Calculated properties

r²SCAN+rVV10 predicts that L21 Co<sub>2</sub>MnTi (remark: doubtful) has a density of states within about 0.2 eV of the Fermi level of 0.350 states/eV per atom, a mean Fermi velocity of 4.039 10⁵ m/s, a spin polarisation near the Fermi level of 78.03 % and a largest spin moment on one atom of 3.384 μB.
HISS+SOC gives CoPt2NiAl4 (Cmmm) a density of states within about 0.2 eV of the Fermi level of 0.254 states/eV per atom.